DFT results

Crystal	Space group	System	Functional	Result
orthorhombic Sc2ZnB6	Pmma	spin-orbit: if heavy	r2SCAN meta-GGA	resistivity at 300 K of a square wire 8 nm wide in r2SCAN, with any correction for spin-orbit coupling 17.5 μΩ cm
ScAl7As	P4/nmm	spin-orbit: if heavy	r2SCAN meta-GGA	resistivity at 300 K of a square wire 8 nm wide in r2SCAN, with any correction for spin-orbit coupling 15.2 μΩ cm
orthorhombic ScTi2Ru3	Cmmm	-	r2SCAN meta-GGA	resistivity at 300 K of a square wire 8 nm wide in r2SCAN, with any correction for spin-orbit coupling 16.3 μΩ cm; Drude lifetime of the electrons at 300 K in r2SCAN, with any correction for spin-orbit coupling 40.9 fs; phonon-limited resistivity at 77 K by Ziman's formula in r2SCAN, with any correction for spin-orbit coupling 0.53 μΩ cm; plasma energy in r2SCAN, with any correction for spin-orbit coupling 5.29 eV; rise of the phonon-limited resistivity with temperature at 300 K in r2SCAN, with any correction for spin-orbit coupling 0.380 % per K; ratio of the highest to the lowest resistivity by direction in r2SCAN, with any correction for spin-orbit coupling 1.32
cubic NiCuBe2	Fm-3m	spin-orbit: if heavy	r2SCAN meta-GGA	resistivity at 300 K of a square wire 8 nm wide in r2SCAN, with any correction for spin-orbit coupling 12.2 μΩ cm
tetragonal Pd5CuBe3	I4mm	spin-orbit: if heavy	r2SCAN meta-GGA	resistivity at 300 K of a square wire 8 nm wide in r2SCAN, with any correction for spin-orbit coupling 18.4 μΩ cm
orthorhombic CoNi2Si6	Cmcm	spin-orbit: if heavy	r2SCAN meta-GGA	resistivity at 300 K of a square wire 8 nm wide in r2SCAN, with any correction for spin-orbit coupling 24.9 μΩ cm
trigonal CaSc4B4ON2	P-3m1	spin-orbit: if heavy	r2SCAN meta-GGA	resistivity at 300 K of a square wire 8 nm wide in r2SCAN, with any correction for spin-orbit coupling 43.2 μΩ cm
InZr2Se4	P2/m	-	r2SCAN meta-GGA	resistivity at 300 K of a square wire 8 nm wide in r2SCAN, with any correction for spin-orbit coupling 94.9 μΩ cm; Drude lifetime of the electrons at 300 K in r2SCAN, with any correction for spin-orbit coupling 6.0 fs; phonon-limited resistivity at 77 K by Ziman's formula 22.32 μΩ cm; plasma energy in r2SCAN, with any correction for spin-orbit coupling 2.71 eV; rise of the phonon-limited resistivity with temperature at 300 K in r2SCAN, with any correction for spin-orbit coupling 0.347 % per K; ratio of the highest to the lowest resistivity by direction in r2SCAN, with any correction for spin-orbit coupling 4.72
orthorhombic ScTiB4	Pmmm	spin-orbit: if heavy	r2SCAN meta-GGA	resistivity at 300 K of a square wire 8 nm wide in r2SCAN, with any correction for spin-orbit coupling 20.8 μΩ cm
LiNi3Zn2	P-3m1	spin-orbit: if heavy	r2SCAN meta-GGA	resistivity at 300 K of a square wire 8 nm wide in r2SCAN, with any correction for spin-orbit coupling 19.2 μΩ cm
orthorhombic CaRhAl4	Pmma	spin-orbit: if heavy	r2SCAN meta-GGA	resistivity at 300 K of a square wire 8 nm wide in r2SCAN, with any correction for spin-orbit coupling 24.9 μΩ cm
monoclinic MgSi	P21/m	-	r2SCAN meta-GGA	resistivity at 300 K of a square wire 8 nm wide in r2SCAN, with any correction for spin-orbit coupling 50.6 μΩ cm; Drude lifetime of the electrons at 300 K in r2SCAN, with any correction for spin-orbit coupling 12.8 fs; phonon-limited resistivity at 77 K by Ziman's formula in r2SCAN, with any correction for spin-orbit coupling 4.95 μΩ cm; plasma energy in r2SCAN, with any correction for spin-orbit coupling 3.15 eV; rise of the phonon-limited resistivity with temperature at 300 K 0.383 % per K; ratio of the highest to the lowest resistivity by direction in r2SCAN, with any correction for spin-orbit coupling 2.50
orthorhombic MoTcAlB2	Cmcm	spin-orbit: if heavy	r2SCAN meta-GGA	resistivity at 300 K of a square wire 8 nm wide in r2SCAN, with any correction for spin-orbit coupling 30.4 μΩ cm
rhombohedral CoBe8Ga	R-3m	spin-orbit: if heavy	r2SCAN meta-GGA	resistivity at 300 K of a square wire 8 nm wide in r2SCAN, with any correction for spin-orbit coupling 42.5 μΩ cm
hexagonal YSc2Al9	P63/mmc	-	r2SCAN meta-GGA	resistivity at 300 K of a square wire 8 nm wide in r2SCAN, with any correction for spin-orbit coupling 37.4 μΩ cm; Drude lifetime of the electrons at 300 K in r2SCAN, with any correction for spin-orbit coupling 15.4 fs; phonon-limited resistivity at 77 K by Ziman's formula in r2SCAN, with any correction for spin-orbit coupling 1.85 μΩ cm; plasma energy in r2SCAN, with any correction for spin-orbit coupling 4.06 eV; rise of the phonon-limited resistivity with temperature at 300 K in r2SCAN, with any correction for spin-orbit coupling 0.397 % per K; ratio of the highest to the lowest resistivity by direction in r2SCAN, with any correction for spin-orbit coupling 1.09
cubic Ti4CN3	Pm-3m	-	r2SCAN meta-GGA	resistivity at 300 K of a square wire 8 nm wide in r2SCAN, with any correction for spin-orbit coupling 23.5 μΩ cm; Drude lifetime of the electrons at 300 K in r2SCAN, with any correction for spin-orbit coupling 6.6 fs; phonon-limited resistivity at 77 K by Ziman's formula in r2SCAN, with any correction for spin-orbit coupling 1.17 μΩ cm; plasma energy in r2SCAN, with any correction for spin-orbit coupling 6.54 eV; rise of the phonon-limited resistivity with temperature at 300 K in r2SCAN, with any correction for spin-orbit coupling 0.452 % per K; ratio of the highest to the lowest resistivity by direction in r2SCAN, with any correction for spin-orbit coupling 1.00
Pd4S	P-421c	spin-orbit: if heavy	r2SCAN meta-GGA	resistivity at 300 K of a square wire 8 nm wide in r2SCAN, with any correction for spin-orbit coupling 66.5 μΩ cm
tetragonal MgTi4N4	I4/mmm	spin-orbit: if heavy	r2SCAN meta-GGA	resistivity at 300 K of a square wire 8 nm wide in r2SCAN, with any correction for spin-orbit coupling 26.6 μΩ cm
Mo2NiP3	P63/mmc	spin-orbit: if heavy	r2SCAN meta-GGA	resistivity at 300 K of a square wire 8 nm wide in r2SCAN, with any correction for spin-orbit coupling 29.5 μΩ cm
hexagonal YNbB4	P6/mmm	-	r2SCAN meta-GGA	resistivity at 300 K of a square wire 8 nm wide in r2SCAN, with any correction for spin-orbit coupling 39.4 μΩ cm; Drude lifetime of the electrons at 300 K 24.4 fs; phonon-limited resistivity at 77 K by Ziman's formula in r2SCAN, with any correction for spin-orbit coupling 1.20 μΩ cm; plasma energy in r2SCAN 2.96 eV; rise of the phonon-limited resistivity with temperature at 300 K in r2SCAN, with any correction for spin-orbit coupling 0.535 % per K; ratio of the highest to the lowest resistivity by direction in r2SCAN, with any correction for spin-orbit coupling 2.72
trigonal ScMg7N2	P-3m1	spin-orbit: if heavy	r2SCAN meta-GGA	resistivity at 300 K of a square wire 8 nm wide in r2SCAN, with any correction for spin-orbit coupling 18.4 μΩ cm; product of density and phonon-limited resistivity at 300 K 29.3 μΩ cm g/cm³
tetragonal CaNi2Si2	I4/mmm	spin-orbit: if heavy	r2SCAN meta-GGA	resistivity at 300 K of a square wire 8 nm wide in r2SCAN, with any correction for spin-orbit coupling 22.0 μΩ cm
rhombohedral Sc2B2Se	R-3m	spin-orbit: if heavy	r2SCAN meta-GGA	resistivity at 300 K of a square wire 8 nm wide in r2SCAN, with any correction for spin-orbit coupling 48.0 μΩ cm
tetragonal LiZr2ON2	I4/mmm	spin-orbit: if heavy	r2SCAN meta-GGA	resistivity at 300 K of a square wire 8 nm wide in r2SCAN, with any correction for spin-orbit coupling 33.3 μΩ cm
rhombohedral Ti5Ga2C3	R-3m	spin-orbit: if heavy	r2SCAN meta-GGA	resistivity at 300 K of a square wire 8 nm wide in r2SCAN, with any correction for spin-orbit coupling 21.7 μΩ cm
cubic Li3Pd4Be16Si	P-43m	spin-orbit: if heavy	r2SCAN meta-GGA	resistivity at 300 K of a square wire 8 nm wide in r2SCAN, with any correction for spin-orbit coupling 46.6 μΩ cm
tetragonal Al17P6	P-4m2	spin-orbit: if heavy	r2SCAN meta-GGA	resistivity at 300 K of a square wire 8 nm wide in r2SCAN, with any correction for spin-orbit coupling 29.3 μΩ cm; product of density and phonon-limited resistivity at 300 K 57.8 μΩ cm g/cm³
orthorhombic TiMoN2	Pmmn	spin-orbit: if heavy	r2SCAN meta-GGA	resistivity at 300 K of a square wire 8 nm wide in r2SCAN, with any correction for spin-orbit coupling 60.9 μΩ cm
hexagonal V5Si3B	P63/mcm	-	r2SCAN meta-GGA	resistivity at 300 K of a square wire 8 nm wide in r2SCAN, with any correction for spin-orbit coupling 48.4 μΩ cm; Drude lifetime of the electrons at 300 K in r2SCAN, with any correction for spin-orbit coupling 14.2 fs; phonon-limited resistivity at 77 K by Ziman's formula in r2SCAN, with any correction for spin-orbit coupling 2.78 μΩ cm; plasma energy in r2SCAN, with any correction for spin-orbit coupling 2.91 eV; rise of the phonon-limited resistivity with temperature at 300 K in r2SCAN, with any correction for spin-orbit coupling 0.430 % per K; ratio of the highest to the lowest resistivity by direction in r2SCAN, with any correction for spin-orbit coupling 1.32
tetragonal YNi2Si2	I4/mmm	spin-orbit: if heavy	r2SCAN meta-GGA	resistivity at 300 K of a square wire 8 nm wide in r2SCAN, with any correction for spin-orbit coupling 19.4 μΩ cm
CrB4	Pnnm	-	r2SCAN meta-GGA	resistivity at 300 K of a square wire 8 nm wide in r2SCAN, with any correction for spin-orbit coupling 39.6 μΩ cm; Drude lifetime of the electrons at 300 K in r2SCAN, with any correction for spin-orbit coupling 65.4 fs; phonon-limited resistivity at 77 K by Ziman's formula 0.42 μΩ cm; plasma energy in r2SCAN, with any correction for spin-orbit coupling 2.17 eV; rise of the phonon-limited resistivity with temperature at 300 K in r2SCAN, with any correction for spin-orbit coupling 0.583 % per K; ratio of the highest to the lowest resistivity by direction in r2SCAN, with any correction for spin-orbit coupling 4.53
hexagonal Ti2AlO	P63/mmc	spin-orbit: if heavy	r2SCAN meta-GGA	resistivity at 300 K of a square wire 8 nm wide in r2SCAN, with any correction for spin-orbit coupling 61.0 μΩ cm